Computed values

Crystal; Case; Method; Remark; Initial-state ΔBE(In 1s) vs. the In mean in the defect-free film [eV]; In 1s BE shift (initial state only, same atom, defective minus pristine) [eV]
amorphous In-Zn oxide (In:Zn = 2:1); "In atom (bonded to 5 O and 1 H; to 5 O without the defect; 2.12 Å from the defect) at an O vacancy holding one H (charge +1; as H on metal; the missing O was bonded to 3 In and 1 Zn; nearest metals In at 2.3 Å, In at 2.4 Å, In at 2.4 Å, Zn at 2.7 Å and In at 2.9 Å)"; r²SCAN; "not checked against measurements; a learned potential made the glass; the structure isn't a minimum in HSE06; includes a lasting rearrangement of the glass; without the cell's charged background, about 0.2 eV higher per unit of positive charge; with the core hole its sign may differ"; 0.01; -0.24
amorphous In-Ga-Zn-O (In:Ga:Zn = 2:3:1); "In atom (bonded to 6 O; to 5 O without the defect; 2.84 Å from the defect) at an O vacancy (charge +2; the missing O was bonded to 4 In; nearest metals In at 2.2 Å, In at 2.4 Å, In at 2.6 Å, Ga at 2.7 Å and In at 2.8 Å)"; r²SCAN; "not checked against measurements; a learned potential made the glass; without the cell's charged background, about 0.2 eV higher per unit of positive charge; with the core hole its sign may differ"; 0.66; 0.27
a-In-Ga-O (cation ratio In:Ga = 2:1); "In atom (bonded to 6 O; 3.86 Å from the defect) at an O vacancy holding one H (charge +1; as H on metal; the missing O was bonded to 1 In and 2 Ga; nearest metals Ga at 1.9 Å, Ga at 2.5 Å, In at 2.6 Å, In at 2.9 Å and Ga at 3.6 Å)"; r²SCAN; "not checked against measurements; a learned potential made the glass; without the cell's charged background, about 0.2 eV higher per unit of positive charge; with the core hole its sign may differ"; 0.29; 0.04